{"formula": "bare a-Al2O3 surface", "case": "Cl atom (in Cl3Ti; bonded to Ti, and to Al of the surface) of reacted TiCl4 (split into Cl3Ti (on Al and O) and Cl (on Al)), surface coverage 0.90 nm⁻²", "xc": "PBEsol ΔSCF on r²SCAN+rVV10 geometries", "remark": "its lab check passed, but had no case like this; one small patch, and a learned potential made the glass; other products may be lower", "Cl 2p3/2 XPS binding energy referred to the vacuum level of the surface before adsorption and calibrated to a single measured peak [eV]": 205.80}
{"formula": "(101) face of alpha-cristobalite SiO2 carrying 4.9 hydroxyls per square nanometre as single silanols", "case": "Cl atom (bonded to Si; accepting an H bond from O; one of 2 alike) of intact adsorbed SiCl2, surface coverage 0.61 nm⁻²", "xc": "PBEsol ΔSCF on r²SCAN+rVV10 geometries", "remark": "its lab check passed, but had no case like this; at best metastable, as a reacted form is lower", "Cl 2p3/2 XPS binding energy referred to the vacuum level of the surface before adsorption and calibrated to a single measured peak [eV]": 204.72}
{"formula": "Ir(111), with a quarter layer of O in fcc hollows (2×2)", "case": "Cl atom (bonded to 2 Ir of the surface) of reacted Cl2 (split into 2 × Cl (on Ir)), coverage 0.98 per nm²", "xc": "RPBE ΔSCF on r²SCAN+rVV10 geometries", "remark": "other products may be lower", "binding energy Eb of the chlorine 2p3/2 level with respect to the Fermi energy after calibration to one experimental line [eV]": 198.07}
{"formula": "bare Mo(110) slab", "case": "Cl atom (bonded to 3 Mo of the surface) of the adsorbed product of the step TaCl5 → TaCl4* + Cl*, surface coverage 0.89 nm⁻²", "xc": "r²SCAN ΔSCF on r²SCAN+rVV10 geometries", "remark": "its lab check passed, but had no case like this; the product may have lower forms", "binding energy Eb of the chlorine 2p3/2 level with respect to the Fermi energy after calibration to one experimental line [eV]": 199.31}
{"formula": "unpassivated silicon (100) in the p(2×2) tilted-dimer structure", "case": "Cl atom (bonded to Si of the surface) of reacted BCl3 (split into BCl2 (on Si) and Cl (on Si)), surface coverage 0.85 nm⁻²", "xc": "PBEsol ΔSCF on r²SCAN+rVV10 geometries", "remark": "its lab check passed, but had no case like this; other products may be lower", "Cl 2p3/2 XPS binding energy referred to the vacuum level of the surface before adsorption and calibrated to a single measured peak [eV]": 203.96}
{"formula": "bare TiN(100)", "case": "Cl atom (bonded to Ti of the surface) of reacted SiH2Cl2 (split into ClH2Si (on Ti) and Cl (on Ti)), coverage 0.86 per nm²", "xc": "PBEsol ΔSCF on r²SCAN+rVV10 geometries", "remark": "its lab check passed, but had no case like this; other products may be lower", "binding energy Eb of the chlorine 2p3/2 level with respect to the Fermi energy after calibration to one experimental line [eV]": 197.97}
{"formula": "bare Ru(0001) slab", "case": "Cl atom (in Cl4W; bonded to W) of the adsorbed product of the step WCl5 → WCl4* + Cl*, surface coverage 0.99 nm⁻²", "xc": "RPBE ΔSCF on r²SCAN+rVV10 geometries", "remark": "its lab check passed, but had no case like this; the product may have lower forms", "binding energy Eb of the chlorine 2p3/2 level with respect to the Fermi energy after calibration to one experimental line [eV]": 198.20}
{"formula": "bare, unpassivated (110) RuAl", "case": "Cl atom (bonded to Hf, and to Ru of the surface; one of 4 alike) of intact adsorbed HfCl4, surface coverage 1.00 nm⁻²", "xc": "RPBE ΔSCF on r²SCAN+rVV10 geometries", "remark": "its lab check passed, but had no case like this; at best metastable, as a reacted form is lower", "binding energy Eb of the chlorine 2p3/2 level with respect to the Fermi energy after calibration to one experimental line [eV]": 198.74}
{"formula": "bare NiSi(010), in the setting Pnma, whose b is the shortest axis", "case": "Cl atom (bonded to Si of the surface; Cl-surface Si 2.12 Å) of reacted GeCl4 (split into Cl3Ge (on Ni and Si) and Cl (on Si)), coverage 0.89 per nm²", "xc": "r²SCAN ΔSCF on r²SCAN+rVV10 geometries", "remark": "its lab check passed, but had no case like this; the thin slab distorts; the surface is metastable, as it has a lower form; other products may be lower", "binding energy Eb of the chlorine 2p3/2 level with respect to the Fermi energy after calibration to one experimental line [eV]": 198.64}
{"formula": "aminated monoclinic HfO2(001) (bridging NH2: 3.8 nm⁻², bridging OH: 3.8 nm⁻²)", "case": "Cl atom (bonded to Hf of the surface; accepting an H bond from N, accepting an H bond from O) of reacted SiMe3Cl (split into C3H9Si (on N) and Cl (on Hf)), surface coverage 0.95 nm⁻²", "xc": "PBEsol ΔSCF on r²SCAN+rVV10 geometries", "remark": "its lab check passed, but had no case like this; the surface is metastable, as it has a lower form; other products may be lower", "Cl 2p3/2 XPS binding energy referred to the vacuum level of the surface before adsorption and calibrated to a single measured peak [eV]": 202.20}
{"formula": "β-Si3N4 (0001) with surface densities of 6.0 nm⁻² for OH and 6.0 nm⁻² for NH", "case": "Cl atom (bonded to Hf; accepting an H bond from N, accepting an H bond from O; one of 4 alike) of intact adsorbed HfCl4, surface coverage 0.67 nm⁻²", "xc": "PBEsol ΔSCF on r²SCAN+rVV10 geometries", "remark": "its lab check passed, but had no case like this; the surface is metastable, as it has a lower form; a bond of the surface opens", "Cl 2p3/2 XPS binding energy referred to the vacuum level of the surface before adsorption and calibrated to a single measured peak [eV]": 204.43}
{"formula": "amorphous InGaZnO4 with 6.9 OH per nm²", "case": "Cl atom (bonded to Zn; accepting 2 H bonds from O) of intact adsorbed ZnCl2, coverage 0.86 per nm²", "xc": "r²SCAN ΔSCF on r²SCAN+rVV10 geometries", "remark": "its lab check passed, but had no case like this; one small patch, and a learned potential made the glass; the surface is metastable, as it has a lower form; a bond of the surface opens", "Cl 2p3/2 XPS binding energy referred to the vacuum level of the surface before adsorption and calibrated to a single measured peak [eV]": 203.68}